Computed values

Ca2NiCoSi4O12 in No. 5, at 600 kelvin by r2SCAN+U => lattice thermal conductivity (kL) 3.9 W/(m K), κ_lat without phonon-isotope scattering 3.9 W/(m K), κph with boundary scattering for 100 nm grains 3.4 W/(m K), lattice contribution to the thermal diffusivity 1.2 mm²/s, heat capacity at constant volume (Cv) 3.30 MJ/(m³ K), heat-capacity-weighted anharmonic linewidth-to-frequency ratio in percent 3.0
Cs3Fe2S4 in No. 62, at 300 kelvin by r2SCAN+rVV10 => lattice thermal conductivity (kL) 0.58 W/(m K), κ_lat without phonon-isotope scattering 0.59 W/(m K), κph with boundary scattering for 100 nm grains 0.52 W/(m K), lattice contribution to the thermal diffusivity 0.44 mm²/s, heat capacity at constant volume (Cv) 1.31 MJ/(m³ K), heat-capacity-weighted anharmonic linewidth-to-frequency ratio in percent 3.3